HSE06 predicts that a neutral Rh-on-Ga antisite in Sc3Rh2PdGa3 (P31m) (27-atom cell, from the pure elements) (remark: doubtful: it includes the strain energy of another functional's geometry) has a formation energy of 0.32 eV.
HSE06 predicts that a neutral vacancy on the Zn sublattice (VZn) (site 3 of 4) in monoclinic ordered Mg0.125Zn0.875O (C2) (32-atom simulation cell, with respect to the elemental phases) (remark: doubtful: it includes the strain energy of another functional's geometry) has a formation energy of 7.15 eV.
vdW-DF3-opt1 gives a neutral H interstitial defect (H_i) in tetragonal BiSr3S4 (I4/mmm) (32-atom simulation cell, with respect to the elemental phases) (remark: doubtful: it includes the strain energy of another functional's geometry) a formation energy of 0.20 eV.
PBEsol predicts that a neutral vacancy on the Ga sublattice (VGa) (site 1 of 3) in monoclinic ordered In0.5Ga0.375Al0.125As (Pm) (32-atom simulation cell, with respect to the elemental phases) has a formation energy of 3.03 eV.